| compound | case | theory | remark | result |
|---|---|---|---|---|
| regular Si-O bond near the interface of HfO2/SiO2 on Si0.75Ge0.25(001) strained to Si | 0.5 Å into the amorphous SiO2 from interface 1, the upper (001) face of Si0.75Ge0.25 against SiO2, total charge 0, reaction: Si-O + HF → Si-F + H-O | HSE06 | one path at one site in one model; may include a change elsewhere in the stack; not checked against measurements | initial-state energy relative to the isolated neutral site and gas-phase HF -0.04 eV; energy of the transition state with respect to the neutral site plus free HF 0.94 eV; energy change from the isolated neutral site and gaseous HF to the final state -0.05 eV |
| regular Zn–O bond near the interface between amorphous InGaZnO₄ and amorphous SiO₂ on top of it | 0.6 Å into the amorphous SiO2 from interface 1, total charge 0, reaction: Zn-O + HF → Zn-F + H-O | RPBE | one path at one site in one model; not checked against measurements | initial-state energy relative to the isolated neutral site and gas-phase HF 0.11 eV; energy change from the isolated neutral site and gaseous HF to the final state 1.70 eV |